Computed values

When an S atom (in CH3S; bonded to C, and to 3 Rh of the surface) of reacted MeSH (split into CH3S (on Rh) and H (on Rh)) on bare (111)-oriented rhodium surface (adsorbed at a surface density of 1.01 × 10¹⁴ per cm²) is calculated with r²SCAN ΔSCF on r²SCAN+rVV10 geometries (remark: not checked against measurements; other products may be lower), the core-level S 2p3/2 binding-energy shift (relative to S bonded to H and C in gaseous MeSH, after adding the adsorbate-free surface's work function) is -1.37 eV, the initial-state part of the S 2p3/2 shift (relative to S bonded to H and C in gaseous MeSH, after adding the adsorbate-free surface's work function) is 2.75 eV and the final-state (screening) part of the S 2p3/2 shift (relative to S bonded to H and C in gaseous MeSH, after adding the adsorbate-free surface's work function) is -4.12 eV.

When an S atom (bonded to H and C, and to Ge of the surface) of intact adsorbed BuSH on bare Ge(100) in the p(2×2) buckled-dimer reconstruction (adsorbed at a surface density of 0.78 × 10¹⁴ per cm²) is calculated with PBEsol ΔSCF on r²SCAN+rVV10 geometries (remark: not checked against measurements; less sure, as electrons probably drifted into a level that the hole pulls down), the core-level S 2p3/2 binding-energy shift (relative to S bonded to H and C in gaseous BuSH) is -0.22 eV.

When an S atom (bonded to H and C, and to 2 Cu of the surface) of intact adsorbed EtSH on bare (100)-oriented copper surface (adsorbed at a surface density of 0.99 × 10¹⁴ per cm²) is calculated with RPBE ΔSCF on r²SCAN+rVV10 geometries (remark: not checked against measurements), the core-level S 2p3/2 binding-energy shift (relative to S bonded to H and C in gaseous EtSH, after adding the adsorbate-free surface's work function) is -0.81 eV.